Crystal  Space group  Case  Theory  Remark  Result
mercury(I) fluoride  No. 139  -  GW (G0W0 from HSE06)  -  calculated energy gap 3.84 eV
Ba$_2$TaGeO$_6$  No. 123  at the lattice parameters of Ba$_2$TaSnO$_6$  r²SCAN  -  N(E) within ~0.2 eV of E$_F$ 0.080 states/eV per atom; VRH shear modulus G 75.88 GPa; VRH-averaged elastic modulus E 181.5 GPa; c$_{11}$ 224.7 GPa; c$_{12}$ 68.64 GPa; c$_{13}$ 55.13 GPa
Cd$_4$HgS$_4$Te  No. 8  (001) plane strained biaxially by -1.6%  Stillinger-Weber (force field)  -  strain energy per atom 4.637 meV/atom; avg. in-plane stress (+ = tension) -1.788 GPa
Ta$_7$Rh$_6$  No. 166  -  MACE-MPA-0 (machine-learned potential)  without LO-TO splitting  top zone-centre optical mode 272 1/cm
In$_2$Al$_4$PSb$_5$  No. 8  (001)-plane biaxial strain: -3.6%, cell clamped out of plane  PBEsol+D3  -  calculated energy gap 0.58 eV
LaMgGa  P63/mmc  -  HSE  -  N(E) within ~0.2 eV of E$_F$ 0.378 states/eV per atom
MnCoGe  No. 107  -  GGA-PBEsol  without LO-TO splitting  top zone-centre optical mode 270 1/cm
SnMg$_2$F$_6$  No. 189  ε_[0001] = +0.5%, uniaxial  GGA-PBEsol  without LO-TO splitting  top zone-centre optical mode 454 1/cm
Hf$_2$CoAl$_3$  No. 194  -  HSE  doubtful  ΔH$_f$ -0.53 eV atom⁻¹
CaTiGe2O7  C2  -0.5% biaxial strain in the (001) plane  HSE  -  calculated direct gap E$_g$,dir 5.054 eV; strain energy per atom 0.456 meV/atom; avg. in-plane stress (+ = tension) -1.000 GPa
molybdenum sesquioxide  No. 167  ε_[11-20] = -1%, uniaxial  GGA-PBEsol  -  N(E) within ~0.2 eV of E$_F$ 0.152 states/eV per atom; strain energy per atom 1.102 meV/atom; uniaxial stress σ (positive in tension) -3.258 GPa
Pt$_5$Cd  No. 65  -  TM  -  ΔH$_f$ -0.14 eV atom⁻¹
Pb2Sn2AsSb3  C2  on the lattice of Cd2Sn2AsSb3  GGA-PBEsol  -  N(E) within ~0.2 eV of E$_F$ 0.330 states/eV per atom
Pb$_5$ZnSTe$_5$  No. 156  at the lattice parameters of Hg$_5$ZnSTe$_5$  r²SCAN+rVV10  -  N(E) within ~0.4 eV of E$_F$ 0.203 states/eV per atom
V$_4$Nb$_2$MoWSe$_{16}$  No. 38  -  PBEsol+DMFT  -  max. long-lived d moment (PM state) 0.737 Bohr magnetons; max. instantaneous d moment 1.929 Bohr magnetons; quasiparticle mass enhancement factor m*/m$_b$ 1.583
C$_6$H$_8$Al$_2$O$_4$  No. 2  -  DD-r²SCANH  -  calculated energy gap 5.25 eV